DFT results

Task: estimate the DD-PBE0 on HSE06 geometries result for Al on Si's site next to C on Si's site in α-quartz SiO2 in P3221 (charge +1, spin 1, about C1 symmetry, nucleus: Si with 4 O at 1.60 to 1.66 Å, 1.66 Å from the atom with the most spin).
Answer: local spin population from Voronoi analysis -0.003 electrons

Task: estimate the HSE06 on r²SCAN geometries result for an O atom (bonded to 2 Ga and 1 Zn; 2.90 Å from the defect) at an O vacancy (charge +2; the missing O was bonded to 3 Ga; nearest metals Ga at 2.3 Å, Ga at 2.3 Å, Ga at 2.6 Å, Ga at 2.8 Å and Ga at 3.5 Å) in a-Ga-Zn-O (cation ratio Ga:Zn = 5:1) (remark: such values missed their lab check; a learned potential made the glass).
Answer: electric quadrupole coupling constant C_Q of the O-17 nucleus -3.84 MHz

Task: estimate the r²SCAN-D4//ωB97X-D3(BJ) result for the gas-phase silylation Ru(EtCp)(dmpd) + SiH4 → Ru(EtCp)(SiH3) + Hdmpd (Hdmpd: 2,4-dimethyl-1,3-pentadiene, dmpd: 2,4-dimethylpentadienyl) (remark: not checked against measurements; the saddle lies below the separated products).
Answer: activation enthalpy at 298 K relative to the separated reactants on the singlet surface 21.0 kJ/mol

Q: What does rev-vdW-DF2 give for SiI2OC(CH3)(CHC(CH3)(O)) adsorbed on Ru/Si-terminated CsCl-type RuSi(110)?
A: The shortest interfacial O–Ru bond, adsorbate O to surface Ru is 2.17 angstrom, the shortest interfacial C–Ru bond, adsorbate C to surface Ru is 2.20 angstrom, the shortest interfacial Si–Ru bond, adsorbate Si to surface Ru is 2.34 angstrom, the shortest interfacial I–Ru bond, adsorbate I to surface Ru is 2.81 angstrom, the longest C-C bond length in the adsorbate is 1.51 angstrom and the r_max(C–O), adsorbate-internal bonds is 1.39 angstrom.

Q: What does r²SCAN give for a F_O center in LiNbO3-type LiTaO3?
A: The Bader charge on F for defect charge state q = +1 is -0.82 e.

Q: What does scalar-relativistic r²SCAN give for a free pair of neutral silicon and barium atoms (lowest electronic state found)?
A: The energy of the highest occupied orbital at an internuclear distance of 0.6 Å is -3.45 eV, the energy of the highest occupied orbital at an internuclear distance of 0.7 Å is -4.20 eV, the energy of the highest occupied orbital at an internuclear distance of 0.8 Å is -4.22 eV, the energy of the highest occupied orbital at an internuclear distance of 0.9 Å is -4.14 eV, the energy of the highest occupied orbital at an internuclear distance of 1 Å is -4.15 eV and the energy of the highest occupied orbital at an internuclear distance of 1.1 Å is -3.92 eV.

Q: What does ωB97M-V/SMD//B3LYP-D4 give for the fourth intermediate in the aqueous cleavage of the Si-N bond of SiH(NH2)2-NHSiH3 (a cluster model of hydrogen-rich nitride or polysilazane) by H3PO4 (3 further explicit waters, etchant at 1 mol/L, associative path; at this point: adduct)?
A: The Si-N Wiberg bond order (bond to the leaving group) is 0.44, the IAO net charge q(Si) of the central atom is 1.50 e and the q_IAO(leaving N) is -0.93 e.

Q: What does PBEsol give for Zn/Ti co-substituted wurtzite AlN with cation-site fractions of 16.7% Zn and 16.7% Ti ((0001) film at -3% biaxial strain, one quasi-random Al32Zn8Ti8N48 cell) (remark: not checked against measurements)?
A: The stiffened longitudinal acoustic velocity along c is 9.57 km/s.

Q: What does ωB97M-V/SMD//B3LYP-D4 with 12 explicit outer waters give for [Sb(C3H2O4)(OH)(H2O)2] in aqueous solution (square pyramidal, singlet, ligand bound by 2 carboxyl O; ligand, in any protonation state: malonate)?
A: The sum of IAO charges on the outer-shell water molecules is 0.01 e.

Q: What does ωB97M-V//ωB97X-D3(BJ) give for gaseous ReO3(OMe) (name: methoxotrioxorhenium)?
A: The O 2p character of the orbital vacated on vertical ionization is 98 % and the rms radius of the hole orbital for vertical ionization is 1.6 angstrom.

Q: What does r²SCAN give for C on Pb's site in tetragonal PbTiO3 in P4mm?
A: The closest carbon–oxygen distance, charge state +2 is 1.28 angstrom, the off-center distance of the C dopant, charge state +2 is 1.55 angstrom, the closest carbon–oxygen distance, charge state 0 is 1.36 angstrom, the off-center distance of the C dopant, charge state 0 is 1.05 angstrom, the closest carbon–oxygen distance, charge state -2 is 1.26 angstrom and the off-center distance of the C dopant, charge state -2 is 2.43 angstrom.

Task: estimate the rev-vdW-DF2//r²SCAN+rVV10 result for the reaction Ga* + F* + HCl(g) → GaCl* + HF(g) at a top Ga atom (originally bonded to 5 F) on amorphous GaF3 (1.39 nm² cell) (remark: not checked against measurements; one site of one small amorphous model).
Answer: energy of reaction for ligand uptake -0.38 eV

Task: estimate the r²SCAN-D4//ωB97X-D3(BJ) result for gaseous TeHEt (name: ethylhydridotellurium) (remark: not checked against measurements).
Answer: VIE 8.16 eV, adiabatic IP 8.13 eV, adiabatic electron affinity (AEA) with the anion as a loose complex of fragments 0.19 eV and vertical detachment energy of the anion (weakly bound fragments) 2.10 eV

Task: estimate the r²SCAN result for O interstitial in amorphous InGaZnO4 (at a site where it rests at charge 0 as a peroxide ion, with O bonded to Ga at 1.95 Å, Ga at 2.16 Å, and O bonded to Zn at 1.99 Å, Ga at 2.03 Å, Fermi level at the conduction band minimum, against ½O2) (remark: a learned potential made the glass; not checked against measurements, and a related check on crystals missed; one site in one model; includes a lasting rearrangement of the glass).
Answer: charged-state formation energy (q = -2) -0.56 eV

Task: estimate the RPBE//rev-vdW-DF2 result for the reaction Al(dmap)I* → Al(dmap)* + I* on Al-terminated θ-CuAl2(001) (dmap: 1-dimethylamino-2-propoxide) (remark: this method puts whole depositions too far uphill).
Answer: reaction energy with each species adsorbed separately 0.29 eV

Task: estimate the PBE0-D3(BJ)//ωB97X-D3(BJ) result for the gas-phase dissociative ionization e⁻ + SiFBrI → SiBrI + F⁺ + 2 e⁻ (remark: not checked against measurements).
Answer: minimum energy thermochemically required for the reaction at 0 K 22.09 eV

Q: What does transition-state theory on r²SCAN+rVV10 give for the reaction Ti(NMe2)4 → Ti(NMe2)3* + NMe2* (Ti(NMe2)4 = tetrakis(dimethylamido)titanium) at a full inhibitor layer of acetic acid (bound by AcOH → C2H3O2* + ½ H2; 7.6 per nm²), less one molecule per cell, on clean Ru(0001) (1.57 nm² cell, gas at 10 Pa) (remark: not checked against measurements; a surface atom is drawn up, over an unknown barrier; from a constrained structure, not a true saddle; with estimated vibrations)?
A: The lg(A/s⁻¹) for the forward reaction of the adsorbed reactant, T = 250 °C is 8.1 and the log10 of the first-order rate constant for reaction of the adsorbed species, in s⁻¹, at 250 °C is -50.3.

Q: What does r²SCAN+rVV10 give for a substrate-free ZrO2 film with a thickness of 6 cation layers, cut parallel to the (001) plane of the polar Pca21 crystal (polar axis c, 1×2 cell, with 1 × (OH⁻ added on the positive face and H⁺ added on the negative face) per 53 Å² cell) (remark: not checked against measurements; sensitive to the arrangement of H; the k-mesh can miss a band edge)?
A: The ionization energy at the positive polar face is 8.03 eV, the IP (P⁻ surface) is 6.81 eV, the electron affinity (EA) on the face with positive polarisation charge is 4.05 eV, the P− surface electron affinity is 2.83 eV and the computed bandgap energy (counting any surface states) is 3.98 eV.

Q: What does r²SCAN give for Ba2Mg17 in R-3m (r2SCAN structure)?
A: The specific Sharvin conductance, (0001) plane is 0.371 ×10¹⁵ S/m², the specific Sharvin conductance, (10-10) plane is 0.331 ×10¹⁵ S/m², the specific Sharvin conductance, (11-20) plane is 0.328 ×10¹⁵ S/m² and the specific Sharvin conductance, (10-11) plane is 0.341 ×10¹⁵ S/m².

Task: estimate the r²SCAN+rVV10 result for the Mo(110)/wz-Al0.67Sc0.33N(0001)/Mo(110) heterostructure under short-circuit conditions (8 cation planes thick, ordered alloy with zigzag chains of the rarer cation, bcc Mo strained to fit the film, abrupt single-domain model, with 1 N added for each outermost cation at its top interface, polarized away from the top interface) (remark: not checked against measurements; an electrode reconstructed).
Answer: out-of-plane polarisation at the film centre normalised to the bulk value 96 %

Task: estimate the rev-vdW-DF2 result for WCl5 adsorbed on bare CoSi2(111), ending in a Si-Co-Si trilayer (coverage 0.91 per nm², intact) (remark: at best metastable, as a reacted form is lower in r2SCAN+rVV10).
Answer: closest bonding distance of adsorbate W to surface Co 2.45 angstrom

Q: What does PBEsol give for the step running along the [1-10] direction on the (110) facet of Cu in Fm-3m (unreconstructed, one layer high, from the vicinal (5 5 -1) surface with terraces 8.9 Å wide)?
A: The step relaxation energy per period (unrelaxed minus relaxed) is 3 meV, the broken-bond count per step-edge repeat length (terrace contribution subtracted, neighbour cut-off 3.03 Å) is 0.0, the periodicity L along the step direction is 2.52 angstrom and the step height is 1.26 angstrom.

Task: estimate the LAK on r²SCAN geometries result for an O atom (bonded to 3 In and 1 Zn; 2.73 Å from the defect) at an O vacancy holding one H (charge -1; as H on metal; the missing O was bonded to 2 In and 1 Ga; nearest metals In at 1.9 Å, In at 2.1 Å, Ga at 2.9 Å, In at 3.1 Å and Ga at 3.2 Å) in amorphous indium gallium zinc oxide with an atomic ratio of In:Ga:Zn = 4:2:3 (remark: such values missed their lab check; a learned potential made the glass; it may ionize in a larger cell; metals trap two of the electrons, and in HSE06 such forms are almost never as stable as charge +1; includes a lasting rearrangement of the glass; the sign means little, as η is near 1).
Answer: electric quadrupole coupling constant C_Q of the O-17 nucleus -2.09 MHz

Task: estimate the optB88-vdW//rev-vdW-DF2 result for CH3CH(CH3)NCH2 on Al/Co-terminated CoAl(110) (remark: the same calculation in rev-vdW-DF2 missed its lab check on binding energies).
Answer: harmonic Gibbs free energy of adsorption at 10 Pa and 200 °C -0.64 eV, harmonic Gibbs free energy of adsorption at 10 Pa and 300 °C -0.35 eV and harmonic Gibbs free energy of adsorption at 10 Pa and 400 °C -0.06 eV

Task: estimate the r²SCAN+rVV10 result for Se-substitutional P in freestanding ML GaSe (remark: such values missed their lab check).
Answer: donor level (+1/0) above E_v 0.01 eV, donor level (+1/0) below E_c 2.58 eV, (+1/0) charge transition level relative to the vacuum level -6.07 eV, acceptor level (0/-1) above E_v 0.97 eV, acceptor level (0/-1) below E_c 1.62 eV and (0/-1) charge transition level relative to the vacuum level -5.11 eV

Q: What does r²SCAN+rVV10//rev-vdW-DF2 give for an adlayer of SiF on Ir(211) (1.09 nm² cell) (remark: at best metastable in rev-vdW-DF2; a forced packing, past saturation)?
A: The average formation energy per adsorbate at a coverage of 12.8 nm⁻², relative to gas-phase HF, SiH4 and H2 is -2.85 eV.

Task: estimate the detailed balance with unit sticking on RPBE//rev-vdW-DF2 result for BH2OC(CF3)(CHC(CF3)(O))/Rh(211) (remark: the same calculation in rev-vdW-DF2 missed its lab check on binding energies).
Answer: lg(k_des/s⁻¹) at T = 200 °C 11.2, lg(k_des/s⁻¹) at T = 300 °C 12.5 and lg(k_des/s⁻¹) at T = 400 °C 13.3

Q: What does rev-vdW-DF2 give for rhombohedral B4C in R-3m (remark: not checked against measurements)?
A: The ΔH_f is -0.04 eV per atom.
In experiments on B4C (R-3m), the formation enthalpy is -17.1 kcal/mol (298 K).

Task: estimate the CCSD(T)//ωB97X-D3(BJ) result for the gas-phase dissociative electron attachment e⁻ + HfF4 → HfF3 + F⁻ (remark: not checked against measurements).
Answer: minimum energy thermochemically required for the reaction at 0 K 3.61 eV

Q: What does r²SCAN+rVV10 give for polar orthorhombic (Pca21) Hf0.5Zr0.5O2 with C on 12.5% of the cation sites (stress-free, one quasi-random Hf14Zr14C4O64 cell, single domain, axis 1 the long one and 3 along the polarization as counted from fluorite) (remark: not checked against measurements)?
A: The second-order elastic constant C44 is 56 GPa, the second-order elastic constant C55 is 65 GPa and the second-order elastic constant C66 is 78 GPa.

Task: estimate the ωB97X-D3(BJ) result for the gas-phase ligand exchange Ir(acac)(CO)2 + AlI3 → IrI(CO)2 + Al(acac)I2 (acac: acetylacetonate).
Answer: singlet TS entropy with respect to the isolated reactants (step 1 of 2, 298 K, 1 bar) -192.5 J/(mol K) and ΔE_ZPE (separated reactants → transition state of singlet step 1 of 2) 1.2 kJ/mol

Q: What does scalar-relativistic r²SCAN give for an isolated neutral Cd atom (lowest spin-unrestricted state found)?
A: The net number of unpaired spins is 0.00 and the highest occupied orbital energy is -5.84 eV.